Simulation summary

Compound & Case & Functional & Remark & Combined contribution of all hafnium atoms to the net spin magnetisation [electrons] & Combined contribution of all oxygen atoms to the net spin magnetisation [electrons] & Combined contribution of all tin atoms to the net spin magnetisation [electrons] \\
\hline
monoclinic hafnium(IV) oxide & $\mathrm{Sn_{Hf}}$, defect charge -1, electron spin 1/2, point symmetry ~C1 & r2SCAN on HSE06 geometries & this charge is never the stable one & 0.10 & 0.50 & 0.40 \\